Task: estimate the mBEEF result for eta-Ti3N2 (at 10 GPa).
Answer: V/N 10.6 A^3/atom